DFT results

HfZrO4 (Pc), interstitial N, an ordered alloy, in the lowest form on its migration path; PBEsol (remark: a rival form or path lies close; not checked against measurements); min eig(Pij), elastic dipole tensor, q = -3, EF − E_VBM = 0 (positive for expansion) 3.2 eV; median eigenvalue of Pij for q = -3 and EF = Ev (positive = lattice expansion) 12.0 eV; highest principal component of the elastic dipole tensor, P_max (charge state -3, Fermi level at the valence band maximum, positive for expansion of the host) 24.4 eV
MgO, As(i), in the energetically most favorable arrangement on its migration route; HSE06 (remark: not checked against measurements); min eig(Pij), elastic dipole tensor, q = +3, EF − E_VBM = 0 (positive for expansion) 31.5 eV; median eigenvalue of Pij for q = +3 and EF = Ev (positive = lattice expansion) 31.5 eV; highest principal component of the elastic dipole tensor, P_max (charge state +3, Fermi level at the valence band maximum, positive for expansion of the host) 41.4 eV
beta-Ga2O3 (C2/m), interstitial N, in its lowest form at each charge; r2SCAN (remark: the supercell may bias an open shell's anisotropy; not checked against measurements); min eig(Pij), elastic dipole tensor, q = +1, EF − E_VBM = 0 (positive for expansion) 8.6 eV; median eigenvalue of Pij for q = +1 and EF = Ev (positive = lattice expansion) 10.2 eV; highest principal component of the elastic dipole tensor, P_max (charge state +1, Fermi level at the valence band maximum, positive for expansion of the host) 20.7 eV
sapphire (Al2O3), In(i), in the energetically most favorable arrangement on its migration route; PBEsol (remark: a rival form or path lies close; not checked against measurements); min eig(Pij), elastic dipole tensor, q = +1, EF − E_VBM = 0 (positive for expansion) 35.4 eV; median eigenvalue of Pij for q = +1 and EF = Ev (positive = lattice expansion) 39.2 eV; highest principal component of the elastic dipole tensor, P_max (charge state +1, Fermi level at the valence band maximum, positive for expansion of the host) 52.3 eV
m-ZrO2, O(i), ground-state configuration in each charge state; r2SCAN (remark: not checked against measurements); P_min (q = 0), lowest principal value of the elastic dipole tensor Pij (P > 0 for expansion) 2.5 eV; middle principal value of the elastic dipole tensor Pij at q = 0 (positive = expands the crystal) 4.6 eV; largest principal value of the elastic dipole tensor in charge state 0 (positive for lattice expansion) 5.9 eV
Si, Au(Si), ground-state configuration in each charge state; DD-r²SCAN (remark: the spin is unsure); P_min (q = 0), lowest principal value of the elastic dipole tensor Pij (P > 0 for expansion) -5.5 eV; middle principal value of the elastic dipole tensor Pij at q = 0 (positive = expands the crystal) 0.7 eV; largest principal value of the elastic dipole tensor in charge state 0 (positive for lattice expansion) 9.1 eV
GaP, N(P)-H(i), ground-state configuration in each charge state; r2SCAN (remark: not checked against measurements); min eig(Pij), elastic dipole tensor, q = +1, EF − E_VBM = 0 (positive for expansion) -6.1 eV; median eigenvalue of Pij for q = +1 and EF = Ev (positive = lattice expansion) -6.1 eV; highest principal component of the elastic dipole tensor, P_max (charge state +1, Fermi level at the valence band maximum, positive for expansion of the host) 4.7 eV
3C-SiC (F-43m, #216), Ni(Si), ground-state configuration in each charge state; r2SCAN (remark: not checked against measurements); min eig(Pij), elastic dipole tensor, q = +1, EF − E_VBM = 0 (positive for expansion) -1.3 eV; median eigenvalue of Pij for q = +1 and EF = Ev (positive = lattice expansion) -1.3 eV; highest principal component of the elastic dipole tensor, P_max (charge state +1, Fermi level at the valence band maximum, positive for expansion of the host) 5.6 eV
W, Ge(W)-V(W), in the energetically most favorable arrangement on its migration route; PBEsol (remark: this method missed its lab check); lowest principal value of the force dipole tensor (positive when it dilates the crystal) -15.6 eV; second-largest principal component of the elastic dipole tensor (positive if the defect expands the lattice) -12.3 eV; largest eigenvalue of the defect force-dipole tensor (positive when the defect expands the lattice) -12.3 eV
alpha-quartz SiO2 (P3221), N on O's site next to interstitial Cu, in its lowest form at each charge; DD-r²SCAN (remark: the supercell may bias an open shell's anisotropy; not checked against measurements); min eig(Pij), elastic dipole tensor, q = +1, EF − E_VBM = 0 (positive for expansion) 0.3 eV; median eigenvalue of Pij for q = +1 and EF = Ev (positive = lattice expansion) 2.9 eV; highest principal component of the elastic dipole tensor, P_max (charge state +1, Fermi level at the valence band maximum, positive for expansion of the host) 5.4 eV
hcp Co, Ge(Co); RPBE (remark: this method missed its lab check); lowest principal value of the force dipole tensor (positive when it dilates the crystal) 2.7 eV; second-largest principal component of the elastic dipole tensor (positive if the defect expands the lattice) 2.7 eV; largest eigenvalue of the defect force-dipole tensor (positive when the defect expands the lattice) 2.8 eV
monoclinic HfO2 (P21/c, #14), As(Hf), ground-state configuration in each charge state; HSE06 (remark: not checked against measurements); min eig(Pij), elastic dipole tensor, q = +1, EF − E_VBM = 0 (positive for expansion) -18.8 eV; median eigenvalue of Pij for q = +1 and EF = Ev (positive = lattice expansion) -5.5 eV; highest principal component of the elastic dipole tensor, P_max (charge state +1, Fermi level at the valence band maximum, positive for expansion of the host) 3.9 eV
bixbyite In2O3 (Ia-3, #206), C(O)-F(O), ground-state configuration in each charge state; r2SCAN (remark: the pair may not be bound; not checked against measurements); min eig(Pij), elastic dipole tensor, q = +3, EF − E_VBM = 0 (positive for expansion) 9.3 eV; median eigenvalue of Pij for q = +3 and EF = Ev (positive = lattice expansion) 19.2 eV; highest principal component of the elastic dipole tensor, P_max (charge state +3, Fermi level at the valence band maximum, positive for expansion of the host) 21.9 eV
AlN, N(i)-N(i), ground-state configuration in each charge state; DD-r²SCAN (remark: not checked against measurements); min eig(Pij), elastic dipole tensor, q = +1, EF − E_VBM = 0 (positive for expansion) 16.1 eV; median eigenvalue of Pij for q = +1 and EF = Ev (positive = lattice expansion) 18.8 eV; highest principal component of the elastic dipole tensor, P_max (charge state +1, Fermi level at the valence band maximum, positive for expansion of the host) 41.3 eV
hexagonal GeO2, Al(Ge), ground-state configuration in each charge state; DD-r²SCAN (remark: not checked against measurements); min eig(Pij), elastic dipole tensor, q = -1, EF − E_VBM = 0 (positive for expansion) 0.1 eV; median eigenvalue of Pij for q = -1 and EF = Ev (positive = lattice expansion) 0.3 eV; highest principal component of the elastic dipole tensor, P_max (charge state -1, Fermi level at the valence band maximum, positive for expansion of the host) 1.5 eV
alpha-MoSi2, Be(Mo); PBEsol (remark: not checked against measurements); lowest principal value of the force dipole tensor (positive when it dilates the crystal) -4.9 eV; second-largest principal component of the elastic dipole tensor (positive if the defect expands the lattice) 0.5 eV; largest eigenvalue of the defect force-dipole tensor (positive when the defect expands the lattice) 0.5 eV
B20 CoSi, Ga(Co); RPBE (remark: not checked against measurements); lowest principal value of the force dipole tensor (positive when it dilates the crystal) 9.0 eV; second-largest principal component of the elastic dipole tensor (positive if the defect expands the lattice) 9.0 eV; largest eigenvalue of the defect force-dipole tensor (positive when the defect expands the lattice) 12.6 eV
wurtzite GaN (P63mc), S on N's site, in its lowest form at each charge; r2SCAN (remark: not checked against measurements); min eig(Pij), elastic dipole tensor, q = +1, EF − E_VBM = 0 (positive for expansion) 14.3 eV; median eigenvalue of Pij for q = +1 and EF = Ev (positive = lattice expansion) 16.7 eV; highest principal component of the elastic dipole tensor, P_max (charge state +1, Fermi level at the valence band maximum, positive for expansion of the host) 16.7 eV
WC-type TaN, Ru(Ta); PBEsol (remark: not checked against measurements); lowest principal value of the force dipole tensor (positive when it dilates the crystal) -7.2 eV; second-largest principal component of the elastic dipole tensor (positive if the defect expands the lattice) -2.6 eV; largest eigenvalue of the defect force-dipole tensor (positive when the defect expands the lattice) 4.7 eV
ZrSiO4 (I41/amd, #141), H(i), ground-state configuration in each charge state; r2SCAN (remark: not checked against measurements); min eig(Pij), elastic dipole tensor, q = -1, EF − E_VBM = 0 (positive for expansion) -2.7 eV; median eigenvalue of Pij for q = -1 and EF = Ev (positive = lattice expansion) 4.2 eV; highest principal component of the elastic dipole tensor, P_max (charge state -1, Fermi level at the valence band maximum, positive for expansion of the host) 13.5 eV
beta-Si3N4 (P63/m, #176), V(N)-H(i), ground-state configuration in each charge state; HSE06 (remark: not checked against measurements); min eig(Pij), elastic dipole tensor, q = +2, EF − E_VBM = 0 (positive for expansion) -0.6 eV; median eigenvalue of Pij for q = +2 and EF = Ev (positive = lattice expansion) 5.6 eV; highest principal component of the elastic dipole tensor, P_max (charge state +2, Fermi level at the valence band maximum, positive for expansion of the host) 9.5 eV
wurtzite BeO (P63mc), N on O's site next to a vacancy of O, in the lowest form on its migration path; HSE06 (remark: a rival form or path lies close; not checked against measurements); min eig(Pij), elastic dipole tensor, q = +1, EF − E_VBM = 0 (positive for expansion) 7.9 eV; median eigenvalue of Pij for q = +1 and EF = Ev (positive = lattice expansion) 8.2 eV; highest principal component of the elastic dipole tensor, P_max (charge state +1, Fermi level at the valence band maximum, positive for expansion of the host) 12.4 eV
InGaZnO4 (P2/m), Al on Zn's site next to a vacancy of In, with its cations ordered, in its lowest form at each charge; DD-r²SCAN (remark: not checked against measurements); min eig(Pij), elastic dipole tensor, q = -2, EF − E_VBM = 0 (positive for expansion) -7.6 eV; median eigenvalue of Pij for q = -2 and EF = Ev (positive = lattice expansion) -4.3 eV; highest principal component of the elastic dipole tensor, P_max (charge state -2, Fermi level at the valence band maximum, positive for expansion of the host) -3.4 eV
C-type Y2O3, F(O)-H(i), ground-state configuration in each charge state; DD-r²SCAN (remark: not checked against measurements); P_min (q = 0), lowest principal value of the elastic dipole tensor Pij (P > 0 for expansion) 2.8 eV; middle principal value of the elastic dipole tensor Pij at q = 0 (positive = expands the crystal) 3.4 eV; largest principal value of the elastic dipole tensor in charge state 0 (positive for lattice expansion) 4.7 eV